First-principles data

A C atom (in a molecule with no bond to the surface; bonded to 2 H, C and P) of intact adsorbed BuPO3H2 on α-cristobalite SiO2(101) with 2.4 OSiMe3 and 2.4 OH per nm² (coverage 0.61 per nm²) was studied in HSE06 ΔSCF on r2SCAN+rVV10 geometries (remark: not checked against measurements; one of several forms of this termination), where its core-level C 1s binding-energy shift (relative to C bonded to 2 H, C and P in gaseous BuPO3H2) equals -0.89 eV.

A C atom (in C5H6HfO; bonded to H, 2 C and Hf; one of 5 alike) of the adsorbed product of the step (O)2Hf(C5H5)(NMe2)* + H2O → (O)2Hf(C5H5)(OH)* + HNMe2 (earlier: HfCp(NMe2)3 binds at O-H and loses NMe2 as HNMe2, then the grafted group loses NMe2 as HNMe2 to another O-H) on HfO$_2$($\bar{1}$11) (monoclinic, hydroxylated, 2.3 terminal OH nm⁻² + 2.3 bridging OH nm⁻²) (adsorption density 0.76 nm⁻²) was studied in HSE06 ΔSCF on r2SCAN+rVV10 geometries (remark: not checked against measurements; the product may have lower forms), where its C 1s core-level shift (CLS) referenced to the C atom with H, 2 C and Hf neighbors in an isolated HfCp(NMe2)3 molecule equals -0.18 eV.